According to HSE06, In$_{3}$Y$_{4}$BN$_{8}$ (P3m1, No. 156) (at 2.5 GPa) has a unit cell dimension a of 3.607 Å, a unit-cell parameter c of 21.99 Å, a density ρ of 5.516 g/cm^3, an avg. NN distance r$_{NN}$ of 2.077 Å, a minimum first-shell distance around In of 2.132 Å and a maximum first-shell In–neighbour separation r$_{max}$ of 2.343 Å. At the HSE06 level, ZnInGaSe$_{3}$Te (P1, No. 1) (-1.2% [100] uniaxial strain) shows a unit cell dimension a of 5.818 Å, a b of 5.902 Å, a unit-cell parameter c of 6.917 Å, a density ρ of 5.242 g/cm^3, an avg. NN distance r$_{NN}$ of 2.488 Å and a minimum first-shell distance around Se of 2.425 Å.